Computed values

According to DFT (r2SCAN), an O atom (bonded to 3 In and 1 Ga at 1.84 to 2.53 Å) in amorphous oxide with a metal composition of In:Ga:Zn = 3:1:2 (defect-free, quenched sample 3) (remark: such values missed their lab check; a learned potential made the glass) has a ¹⁷O quadrupolar coupling constant C_Q of -3.05 MHz and a quadrupolar asymmetry parameter η_Q of 0.84.

At the HSE06 on r2SCAN geometries level, an O atom (bonded to 1 Ga and 2 Zn at 1.79 to 1.97 Å) in amorphous InGaZnO4 (cooled at 3 K/ps) (defect-free, quenched sample 8) (remark: such values missed their lab check; a learned potential made the glass) shows a ¹⁷O quadrupolar coupling constant C_Q of 5.07 MHz.

According to DFT (r2SCAN), an O atom (bonded to 2 In, 1 Ga and 1 Zn; to 2 In and 1 Ga without the defect; 3.46 Å from the defect) at an O vacancy holding one H (charge -1; as H on metal; the missing O was bonded to 2 In and 2 Zn; nearest metals In at 2.1 Å, Zn at 2.2 Å, Zn at 2.3 Å, In at 2.4 Å and In at 2.8 Å) in amorphous oxide with a metal composition of In:Ga:Zn = 4:2:3 (remark: such values missed their lab check; a learned potential made the glass; it may ionize in a larger cell; metals trap two of the electrons, and in HSE06 such forms are almost never as stable as charge +1) has a ¹⁷O quadrupolar coupling constant C_Q of -2.40 MHz and a quadrupolar asymmetry parameter η_Q of 0.50.

According to DFT (r2SCAN), an O atom (bonded to 1 In, 1 Ga and 1 Zn at 1.83 to 2.13 Å) in amorphous In-Ga-Zn oxide (In:Ga:Zn = 2:3:1) (defect-free, quenched sample 1) (remark: such values missed their lab check; a learned potential made the glass) has a ¹⁷O quadrupolar coupling constant C_Q of 4.04 MHz and a quadrupolar asymmetry parameter η_Q of 0.05.

At the HSE06 on r2SCAN geometries level, an O atom (bonded to 1 In and 3 Zn; 3.29 Å from the defect) at interstitial H (charge +1; as a hydroxyl; nearest metals Zn at 2.3 Å, Zn at 2.4 Å, In at 2.4 Å, Zn at 2.4 Å and In at 2.8 Å) in a-InZnO (In:Zn = 1:2) (remark: such values missed their lab check; a learned potential made the glass) shows a ¹⁷O quadrupolar coupling constant C_Q of 3.40 MHz.

At the HSE06 on r2SCAN geometries level, an O atom (bonded to 2 In and 1 Ga; 3.67 Å from the defect) at interstitial H (charge +1; as a hydroxyl; nearest metals Ga at 2.5 Å, In at 2.7 Å, Ga at 2.9 Å, Ga at 3.2 Å and In at 3.2 Å) in amorphous In-Ga oxide (In:Ga = 3:1) (remark: such values missed their lab check; a learned potential made the glass) shows a ¹⁷O quadrupolar coupling constant C_Q of 2.92 MHz.

According to HSE06 on r2SCAN geometries, an O atom (bonded to 2 In and 1 Ga; 3.64 Å from the defect) at an O vacancy holding one H (charge +1; as H on metal; the missing O was bonded to 4 In; nearest metals In at 2.0 Å, In at 2.3 Å, In at 2.6 Å, In at 2.7 Å and Ga at 3.4 Å) in amorphous oxide with a metal composition of In:Ga:Zn = 10:1:1 (remark: such values missed their lab check; a learned potential made the glass) has a ¹⁷O quadrupolar coupling constant C_Q of 4.70 MHz.

According to LAK on r2SCAN geometries, an O atom (bonded to 2 In and 2 Zn; 3.35 Å from the defect) at interstitial H (charge -1; as H on metal; nearest metals Ga at 1.7 Å, In at 1.9 Å, Zn at 2.7 Å, In at 3.1 Å and Zn at 3.2 Å) in amorphous oxide with a metal composition of In:Ga:Zn = 1:1:2 (remark: such values missed their lab check; a learned potential made the glass; usually not the lowest form at this charge) has a ¹⁷O quadrupolar coupling constant C_Q of -1.72 MHz.

According to LAK on r2SCAN geometries, an O atom (bonded to 2 In and 1 Ga; 3.35 Å from the defect) at an O vacancy (charge +2; the missing O was bonded to 3 In; nearest metals In at 2.6 Å, In at 2.6 Å, In at 2.7 Å, In at 3.1 Å and In at 3.5 Å) in amorphous In-Ga-Zn oxide (In:Ga:Zn = 3:1:1) (remark: such values missed their lab check; a learned potential made the glass) has a ¹⁷O quadrupolar coupling constant C_Q of 5.22 MHz.

According to HSE06 on r2SCAN geometries, an O atom (bonded to 2 In, 1 Ga and 1 Zn; 2.84 Å from the defect) at an O vacancy (charge +2; the missing O was bonded to 2 In and 1 Zn; nearest metals In at 2.3 Å, In at 2.6 Å, Zn at 2.8 Å, Ga at 2.9 Å and Ga at 3.4 Å) in amorphous oxide with a metal composition of In:Ga:Zn = 3:2:1 (remark: such values missed their lab check; a learned potential made the glass) has a ¹⁷O quadrupolar coupling constant C_Q of -2.54 MHz.

According to DFT (r2SCAN), an O atom (bonded to 2 Ga and 1 Zn; 2.68 Å from the defect) at an O vacancy holding one H (charge +1; as H on metal; the missing O was bonded to 1 In and 2 Ga; nearest metals Zn at 2.0 Å, In at 2.3 Å, Ga at 2.7 Å, Ga at 3.1 Å and Ga at 3.4 Å) in amorphous oxide with a metal composition of In:Ga:Zn = 1:4:1 (remark: such values missed their lab check; a learned potential made the glass; includes a lasting rearrangement of the glass) has a ¹⁷O quadrupolar coupling constant C_Q of 6.25 MHz and a quadrupolar asymmetry parameter η_Q of 0.60.

At the LAK on r2SCAN geometries level, an O atom (bonded to 2 Ga and 1 Zn at 1.82 to 1.96 Å) in amorphous oxide with a metal composition of In:Ga:Zn = 1:3:2 (defect-free, quenched sample 7) (remark: such values missed their lab check; a learned potential made the glass) shows a ¹⁷O quadrupolar coupling constant C_Q of 5.46 MHz.

According to HSE06 on r2SCAN geometries, an O atom (bonded to 4 Zn; 3.12 Å from the defect) at an O vacancy (charge 0; the missing O was bonded to 3 In and 1 Zn; nearest metals Zn at 1.9 Å, In at 2.1 Å, In at 2.2 Å, In at 2.7 Å and Zn at 3.3 Å) in amorphous In-Zn oxide (In:Zn = 1:1) (remark: such values missed their lab check; a learned potential made the glass; the structure isn't a minimum in HSE06; it may ionize in a larger cell) has a ¹⁷O quadrupolar coupling constant C_Q of 2.84 MHz.

According to HSE06 on r2SCAN geometries, an O atom (bonded to 3 In and 1 Zn; to 2 In and 1 Zn without the defect; 2.78 Å from the defect) at interstitial H (charge -1; as H on metal; nearest metals Zn at 1.7 Å, In at 1.9 Å, In at 2.6 Å, Zn at 2.7 Å and In at 3.0 Å) in amorphous oxide with a metal composition of In:Ga:Zn = 2:1:1 (remark: such values missed their lab check; a learned potential made the glass; usually not the lowest form at this charge) has a ¹⁷O quadrupolar coupling constant C_Q of 3.62 MHz.

At the DFT (r2SCAN) level, an O atom (bonded to 2 In and 1 Ga; to 3 In and 1 Ga without the defect; 2.64 Å from the defect) at an O vacancy (charge +2; the missing O was bonded to 3 In and 1 Ga; nearest metals In at 2.2 Å, Ga at 2.3 Å, In at 2.5 Å, In at 2.6 Å and Ga at 3.8 Å) in a-InGaO (In:Ga = 1:1) (remark: such values missed their lab check; a learned potential made the glass) shows a ¹⁷O quadrupolar coupling constant C_Q of 4.65 MHz and a quadrupolar asymmetry parameter η_Q of 0.28.

At the LAK on r2SCAN geometries level, an O atom (bonded to 3 In at 2.06 to 2.24 Å) in a-InZnO (In:Zn = 5:1) (defect-free, quenched sample 1) (remark: such values missed their lab check; a learned potential made the glass) shows a ¹⁷O quadrupolar coupling constant C_Q of 5.00 MHz.